DFT results

| formula | symmetry | case | functional | remark | result | experiment |
|---|---|---|---|---|---|---|
| Ba6HfTe4S6 | P-3 | (0001) surface | r2SCAN+rVV10 | - | surface energy per unit area 0.43 J m-2 | - |
| BeSb2 | No. 92 | - | r²SCAN | - | formation energy 0.01 eV per atom | - |
| RbTiF5 | Imma | - | DD-r2SCANH with spin-orbit coupling | - | computed electronic band gap 9.90 eV | - |
| ottemannite tin sesquisulfide | - | - | r2SCAN+rVV10 | - | B0 30 GPa | - |
| Ba3O5S2Sn2(211) surface | No. 199 | - | r2SCAN+rVV10 | perhaps lowered by a distortion | surface energy per unit area 0.58 J m-2 | - |
| K2(CO2)(C2O4) | C2/c | - | HSE | - | formation energy -1.50 eV per atom | - |
| FeMg4O5 | No. 11 | - | r2SCAN+U | - | shear modulus of elasticity 59 GPa; E-modulus 154 GPa | - |
| Ga2O9Y4 | No. 14 | - | HSE | - | computed minimum direct band gap 5.33 eV | - |
| niobium trisulfide-I | No. 2 | - | HSE | - | computed minimum direct band gap 1.40 eV | NbS3 (type II, P21/m): band gap 0.38 eV (Peierls gap 2Δ of the charge-density-wave state) |
| ZnInSbTe | Cc | - | r2SCAN+rVV10 | - | magnetization M 0.00 Bohr magnetons per atom | - |
| Au2HfSc | No. 225 | gap: HSE06, wavelength: 248, period: 100, width: 30, height: 150 | Meep, on r2SCAN | - | extinction ratio of the wire grid at 248 nm 38.5 dB; 248 nm transmittance as a wire-grid polarizer 43 % | - |
| HfP2O7 | P21/c | - | r²SCAN | - | static dielectric constant κ 7.0 | - |
| HoScZn | Pnma | - | GGA-PBEsol | - | formation energy -0.24 eV per atom | - |
| ScZr2N3 | I4/mmm | - | r²SCAN | - | shear modulus of elasticity 176 GPa; E-modulus 427 GPa | - |
| Hf2MoSn3Ta6(110) surface | No. 66 | - | r²SCAN | - | surface energy per unit area 2.12 J m-2 | - |
| CdAl2SiAs4 | I-4 | - | r²SCAN | - | magnetization M 0.00 Bohr magnetons per atom | - |